DFT results

non-crystalline InGaZnO₄ formed by cooling at 3 kelvin per picosecond, Ga atom (bonded to 4 O; 3.17 Å from the defect) at an O vacancy holding two H (charge +2; as one H on metal and a hydroxyl; the missing O was bonded to 2 In and 1 Zn; nearest metals In at 2.1 Å, Zn at 2.1 Å, In at 2.2 Å, Ga at 2.9 Å and Zn at 3.4 Å) by HSE06 on r2SCAN geometries (remark: such values missed their lab check; a learned potential made the glass) => gallium-71 quadrupolar coupling C_Q -19.7 MHz